Calculated properties

Q: What does r2SCAN+rVV10//rev-vdW-DF2 give for Si-precovered Ru(0001) (15.7 Si per nm²) with adsorbed RuO$_2$ (surface cell area 1.02 nm²) (remark: the same calculation in rev-vdW-DF2 missed its lab check on clean surfaces; the layer is metastable)?
A: The adsorbate binding energy (negative = attractive) is -7.38 eV and the shift in adsorption energy vs. the clean surface (positive if weaker) is -1.87 eV.

Task: estimate the RPBE-D3//r2SCAN+rVV10 result for TiF$_4$ precursor or reactant on a fluorinated α-Al$_2$O$_3$(0001) surface with 15.3 bridging fluorine atoms per nm² (coverage 0.73 × 10¹⁴ cm⁻², molecular state) (remark: not checked against measurements).
Answer: electronic adsorption energy ΔE$_{ads}$, exothermic negative -0.24 eV

Q: What does r2SCAN+rVV10 give for acetone adsorbed on hydroxylated monoclinic ZrO2(-111), with 4.5 bridging OH per nm² (coverage 0.75 per nm², intact) (remark: not checked against measurements; a bond of the surface opens)?
A: The electronic adsorption energy ΔE$_{ads}$, exothermic negative is -1.35 eV.

Task: estimate the optB88-vdW//rev-vdW-DF2 result for N2 adsorbed on Al-terminated Al3Ti(110) (remark: the same calculation in rev-vdW-DF2 missed its lab check).
Answer: adsorbate binding energy (negative = attractive) -0.79 eV and formation energy ΔE$_f$ with respect to gaseous NH$_3$ and H$_2$ 0.75 eV

Task: estimate the rev-vdW-DF2//r2SCAN+rVV10 result for MgCp2 adsorbed on fluorinated monoclinic HfO2(001), with 7.6 bridging F per nm² (coverage 0.95 per nm², intact) (remark: not checked against measurements; partly dissociated, with a bond stretched by over 18%; one of several forms of this termination; the surface is metastable, as it has a lower form).
Answer: electronic adsorption energy ΔE$_{ads}$, exothermic negative -1.28 eV

Q: What does ωB97M-V//r2SCAN+rVV10 give for SO2 adsorbed on bare anatase TiO2(101) (coverage 0.86 per nm², intact) (remark: not checked against measurements)?
A: The electronic adsorption energy ΔE$_{ads}$, exothermic negative is -0.91 eV.

Task: estimate the rev-vdW-DF2 result for atomic I adsorbed on Ni-terminated δ-Ni2Si(100) (axes b < a < c) precovered with 6.7 I per nm² (surface cell area 1.05 nm²) (remark: this method missed its lab check on clean surfaces).
Answer: adsorbate binding energy (negative = attractive) -2.21 eV and shift in adsorption energy vs. the clean surface (positive if weaker) 0.90 eV

Q: What does r2SCAN+rVV10//rev-vdW-DF2 give for SiCl$_3$N(CH$_3$)$_2$* on Si-terminated TaSi$_2$(10$\bar{1}$2) (remark: the same calculation in rev-vdW-DF2 missed its lab check)?
A: The adsorbate binding energy (negative = attractive) is -0.75 eV and the formation energy with gas-phase CH$_4$, NH$_3$, SiH$_4$, HCl and H$_2$ molecules as reference is -1.76 eV.

Q: What does rev-vdW-DF2 give for TiBr$_4$ adsorbed on the bare (110) facet of Mo (coverage 0.89 × 10¹⁴ cm⁻², molecular state) (remark: the same calculation in r2SCAN+rVV10 missed its lab check; partly dissociated, with a bond stretched by over 18%; at best metastable, as a reacted form is lower in r2SCAN+rVV10)?
A: The electronic adsorption energy ΔE$_{ads}$, exothermic negative is -4.37 eV.

Task: estimate the rev-vdW-DF2 result for adsorbed acetic acid on the bare (110) surface of tungsten (coverage 0.88 × 10¹⁴ cm⁻², molecular state) (remark: the same calculation in r2SCAN+rVV10 missed its lab check; at best metastable, as a reacted form is lower in r2SCAN+rVV10).
Answer: electronic adsorption energy ΔE$_{ads}$, exothermic negative -1.84 eV

Q: What does optB88-vdW//rev-vdW-DF2 give for CH$_4$ adsorbed on the Al/Ir-terminated IrAl(110) surface (remark: the same calculation in rev-vdW-DF2 missed its lab check)?
A: The adsorbate binding energy (negative = attractive) is -0.16 eV.

Q: What does r2SCAN+rVV10 give for CO adsorbed on bare cubic TaN(100), distorted (coverage 0.65 per nm², intact) (remark: this method missed its lab check; the thin slab distorts; the surface is metastable, as it has a lower form; at best metastable, as a reacted form is lower in r2SCAN+rVV10; a bond of the surface opens)?
A: The electronic adsorption energy ΔE$_{ads}$, exothermic negative is -2.62 eV.

Q: What does r2SCAN+rVV10 give for N2H4 adsorbed on bare Ir(111) (coverage 0.98 per nm², intact) (remark: this method missed its lab check)?
A: The electronic adsorption energy ΔE$_{ads}$, exothermic negative is -1.86 eV.

Task: estimate the RPA@PBEsol//r2SCAN+rVV10 result for NH3 adsorbed on bare TiN(100) (coverage 0.86 per nm², intact) (remark: not checked against measurements; the program warned about an electronic state).
Answer: electronic adsorption energy ΔE$_{ads}$, exothermic negative -0.81 eV

Task: estimate the RPBE//rev-vdW-DF2 result for CH2NH adsorbed on Si-terminated C49-TiSi2(021) (axes a < c < b) (remark: the same calculation in rev-vdW-DF2 missed its lab check; the surface itself rearranges).
Answer: adsorbate binding energy (negative = attractive) -1.09 eV and formation energy w.r.t. CH$_4$(g) + NH$_3$(g) + H$_2$(g) 1.36 eV

Task: estimate the rev-vdW-DF2//r2SCAN+rVV10 result for NO on 1 ML H-capped 4H-SiC(0001) (one H atop each top Si) (coverage 1.02 × 10¹⁴ cm⁻², molecular state) (remark: not checked against measurements; at best metastable, as a reacted form is lower in r2SCAN+rVV10).
Answer: electronic adsorption energy ΔE$_{ads}$, exothermic negative -0.08 eV

Q: What does RPBE-D3//r2SCAN+rVV10 give for CH$_4$ on the (101) surface of α-cristobalite SiO$_2$ carrying 4.9 Si–CH$_3$ groups per nm² (coverage 0.61 × 10¹⁴ cm⁻², molecular state) (remark: not checked against measurements)?
A: The electronic adsorption energy ΔE$_{ads}$, exothermic negative is -0.17 eV.

Task: estimate the rev-vdW-DF2//r2SCAN+rVV10 result for Ti(OMe)4 adsorbed on β-Si3N4(0001) with 6.0 NH2 and 6.0 NH per nm² (coverage 0.67 per nm², intact) (remark: not checked against measurements; counts from the monomer, though the vapour can be largely dimers).
Answer: electronic adsorption energy ΔE$_{ads}$, exothermic negative -0.76 eV

Q: What does r2SCAN+rVV10//rev-vdW-DF2 give for MoOCl4 adsorbed on Mo/N-terminated β-Mo2N(001) (remark: the same calculation in rev-vdW-DF2 missed its lab check; some starts fell apart, so it may be short-lived)?
A: The adsorbate binding energy (negative = attractive) is -6.99 eV and the formation energy w.r.t. Mo(s) + HCl(g) + H$_2$O(g) + H$_2$(g) is -7.68 eV.

Task: estimate the r2SCAN+rVV10//rev-vdW-DF2 result for SiH$_3$I* on Si-terminated CoSi$_2$(111) (remark: the same calculation in rev-vdW-DF2 missed its lab check).
Answer: adsorbate binding energy (negative = attractive) -0.39 eV and formation energy w.r.t. SiH$_4$(g) + HI(g) + H$_2$(g) -1.08 eV

Q: What does RPBE//rev-vdW-DF2 give for SiH$_3$F(ads) on Si-terminated MoSi$_2$(112), tetragonal phase (remark: the same calculation in rev-vdW-DF2 missed its lab check)?
A: The adsorbate binding energy (negative = attractive) is 0.09 eV and the formation energy w.r.t. HF(g) + SiH$_4$(g) + H$_2$(g) is -0.89 eV.

Q: What does r2SCAN+rVV10 give for SO$_2$ adsorbed on Cl-terminated Si(100)-(2×1) with one Cl per dimer atom (coverage 0.85 × 10¹⁴ cm⁻², molecular state) (remark: not checked against measurements; at best metastable, as a reacted form is lower in r2SCAN+rVV10)?
A: The electronic adsorption energy ΔE$_{ads}$, exothermic negative is -0.20 eV.

Task: estimate the rev-vdW-DF2//r2SCAN+rVV10 result for GeH4 adsorbed on bare Ge(100), with buckled dimers (p(2×2)) (coverage 0.78 per nm², intact) (remark: the same calculation in r2SCAN+rVV10 missed its lab check; at best metastable, as a reacted form is lower in r2SCAN+rVV10).
Answer: electronic adsorption energy ΔE$_{ads}$, exothermic negative -0.30 eV

Q: What does ωB97M-V//r2SCAN+rVV10 give for N$_2$O adsorbed on fluorinated β-Ga$_2$O$_3$(010) with 2.9 terminal and 8.7 bridging F per nm² (coverage 0.73 × 10¹⁴ cm⁻², molecular state) (remark: not checked against measurements; the surface is metastable, as it has a lower form)?
A: The electronic adsorption energy ΔE$_{ads}$, exothermic negative is -0.71 eV.

Task: estimate the ωB97M-V//r2SCAN+rVV10 result for aniline adsorbed on a free monolayer of h-BN (coverage 0.74 × 10¹⁴ cm⁻², molecular state) (remark: not checked against measurements).
Answer: electronic adsorption energy ΔE$_{ads}$, exothermic negative -0.66 eV

Q: What does rev-vdW-DF2//r2SCAN+rVV10 give for SiH3(NMe2) adsorbed on bare amorphous InGaZnO4 (coverage 0.86 per nm², intact) (remark: not checked against measurements; one small patch, and a learned potential made the glass; at best metastable, as a reacted form is lower in r2SCAN+rVV10)?
A: The electronic adsorption energy ΔE$_{ads}$, exothermic negative is -1.85 eV.

Q: What does optB88-vdW//rev-vdW-DF2 give for CH$_3$OH(ads) on Rh(111) (remark: the same calculation in rev-vdW-DF2 missed its lab check)?
A: The adsorbate binding energy (negative = attractive) is -0.70 eV and the formation energy w.r.t. CH$_4$(g) + H$_2$O(g) + H$_2$(g) is 0.45 eV.

Q: What does RPBE//rev-vdW-DF2 give for HCHO adsorbed on Si-terminated Mo5Si3(110) (remark: the same calculation in rev-vdW-DF2 missed its lab check)?
A: The adsorbate binding energy (negative = attractive) is -1.07 eV and the formation energy w.r.t. CH$_4$(g) + H$_2$O(g) + H$_2$(g) is 1.30 eV.

Task: estimate the RPBE//rev-vdW-DF2 result for Al(EtCp)Cl2 adsorbed on Al-terminated RuAl(100) (remark: the same calculation in rev-vdW-DF2 missed its lab check).
Answer: adsorbate binding energy (negative = attractive) -0.91 eV and formation energy w.r.t. Al(s) + CH$_4$(g) + HCl(g) + H$_2$(g) 5.00 eV

Q: What does rev-vdW-DF2 give for HI adsorbed on the Al/Sc-terminated Al$_3$Sc(111) surface (remark: this method missed its lab check)?
A: The adsorbate binding energy (negative = attractive) is -0.53 eV.

Q: What does RPA+rSE@PBEsol//r2SCAN+rVV10 give for NH$_3$ adsorbed at the bare (100) facet of MgO (coverage 0.71 × 10¹⁴ cm⁻², molecular state)?
A: The electronic adsorption energy ΔE$_{ads}$, exothermic negative is -0.64 eV.

Task: estimate the r2SCAN+rVV10//rev-vdW-DF2 result for AlH2Cl adsorbed on Al/Rh-terminated RhAl(110) (remark: the same calculation in rev-vdW-DF2 missed its lab check).
Answer: adsorbate binding energy (negative = attractive) -3.63 eV and formation energy relative to Al(s), HCl(g) and H$_2$(g) -3.73 eV